Calculated properties

r²SCAN+U gives the (010) facet of α-cobalt(II) metavanadate (C2/m) (terminated by a half layer of CoV2O6, with CoV2O6 beneath, from the bulk band edges) an E_vac − E_VBM of 7.48 eV.
r²SCAN+rVV10 predicts that the (1-11) facet of C12H12BIN8Pb (P-1) (terminated by H (out of BC3NH3), with C (out of C2N2H), H (out of NH), CH, H (out of PbCH2), a half layer of N, PbCH (out of PbCH2), C, C, N (out of NH), CN2H (out of C2N2H), NH, C2H, BC3NH2 (out of BC3NH3) and CN2H2I beneath, from the bulk band edges) has an E_vac − E_VBM of 4.98 eV.